{"formula": "monoclinic HgZn7SeTe7", "sg": "Pm", "case": "neutral zinc vacancy defect (site 2 of 7), 32-atom cell, from the pure elements", "xc": "PET-OMat-S (machine-learned potential)", "defect formation energy [eV]": 2.01}
{"formula": "Sr2AuAl7", "sg": "P4mm", "case": "neutral Al vacancy (site 4 of 5), 40-atom cell, from the pure elements", "xc": "r²SCAN+SOC", "remark": "doubtful: it includes the strain energy of another functional's geometry", "defect formation energy [eV]": 1.71}
{"formula": "orthorhombic Nb8AsP7", "sg": "Cmm2", "case": "neutral arsenic antisite on the niobium site (site 2 of 5), 32-atom cell, from the pure elements", "xc": "MACE-MPA-0 (machine-learned potential)", "defect formation energy [eV]": 3.50}
{"formula": "tetragonal VMo8", "sg": "I4/mmm", "case": "neutral molybdenum vacancy defect (next to 8 Mo), 27-atom cell, Mo-rich", "xc": "HSE06", "remark": "doubtful: it includes the strain energy of another functional's geometry", "defect formation energy [eV]": 4.00}